Simulation summary

MoSeTe in #187 was studied in LDA, where its enthalpy of formation equals -0.50 eV/atom.
the chromium vanadium tantalum oxide CrV4TaO12 in #65 was studied in PBE, where its enthalpy of formation equals -2.40 eV/atom.